Computed values

## Ge2BiSbSe5 (Cm)
TPSS results
remark: doubtful: it includes the strain energy of another functional's geometry
ΔE_mix vs. Cm Ge2Sb2Se5 and Cm Ge2Bi2Se5: 2.140 meV atom⁻¹